First-principles data

## calcite-type GaBO3 [R-3c]
HSE06+BSE results
589 nm refractive index with excitonic contributions included: 1.958